Computed values

Q: What does r2SCAN+rVV10 give for Bi2CrAlO6 (R3)?
A: The hole eff. mass (directional harmonic avg.) is 1.871 mₑ and the maximum site-projected spin moment is 2.522 Bohr magnetons.

Task: estimate the HSE06 result for BeCu2GeSeS3 (Cm).
Answer: hole eff. mass (directional harmonic avg.) 0.456 mₑ and enthalpy of mixing ΔH_mix from the I-42m end members BeCu2GeS4 and BeCu2GeSe4 4.848 meV per atom

Task: estimate the r2SCAN result for CaSbNO2 (Ima2).
Answer: hole eff. mass (directional harmonic avg.) 1.560 mₑ

Q: What does LDA give for Sr2CdC3N6 (C2/m)?
A: The hole eff. mass (directional harmonic avg.) is 1.123 mₑ and the enthalpy of mixing ΔH_mix from the R-3m end members CdCN2 and SrCN2 is 9.247 meV per atom.

Task: estimate the WC result for ordered Al2Sb0.5As0.5Bi (I-4).
Answer: hole eff. mass (directional harmonic avg.) 0.096 mₑ

Q: What does N12 give for KCu3O2 (P2) (remark: doubtful)?
A: The hole eff. mass (directional harmonic avg.) is 2.374 mₑ.

Q: What does AM05 give for BaK2HfSe3S (P1) (remark: doubtful)?
A: The hole eff. mass (directional harmonic avg.) is 2.248 mₑ.

Q: What does WC give for MnHfCl6 (R-3)?
A: The hole eff. mass (directional harmonic avg.) is 1.324 mₑ and the maximum site-projected spin moment is 4.485 Bohr magnetons.

Q: What does HSE06 give for GaAl4N2P3 (I-4m2) (remark: doubtful)?
A: The hole eff. mass (directional harmonic avg.) is 0.360 mₑ.

Q: What does OFR2 give for LuBr2I (Cmcm)?
A: The hole eff. mass (directional harmonic avg.) is 1.079 mₑ.

Task: estimate the r2SCAN result for RbTlS5 (Cm).
Answer: hole eff. mass (directional harmonic avg.) 1.494 mₑ

Task: estimate the LDA result for K2OsO2Br3Cl (Fmm2) (remark: doubtful).
Answer: hole eff. mass (directional harmonic avg.) 1.788 mₑ

Q: What does vdW-DF-cx give for ScAgO2 (P6_3/mmc) ((0001) plane strained biaxially by -1%)?
A: The hole eff. mass (directional harmonic avg.) is 1.459 mₑ, the strain energy per atom is 1.970 meV per atom and the mean in-plane normal stress in the tension-positive convention is -2.380 GPa.

Task: estimate the LDA result for Cs2SrRuO6 (Fm-3m) (remark: doubtful).
Answer: hole eff. mass (directional harmonic avg.) 3.537 mₑ

Task: estimate the HSE06 result for BaCa2Bi2 (P-3m1).
Answer: hole eff. mass (directional harmonic avg.) 0.335 mₑ

Q: What does LDA give for InAl6P6As (R3m)?
A: The hole eff. mass (directional harmonic avg.) is 0.373 mₑ.